First-principles data

low-density a-InGaZnO4 model with ρ = 4.75 g·cm⁻³, O atom (bonded to 1 Ga and 3 Zn at 1.84 to 2.07 Å), no defects, quench #3 by HSE06 on r2SCAN geometries (remark: such values missed their lab check; a learned potential made the glass) → quadrupole coupling C_Q of ¹⁷O 3.00 MHz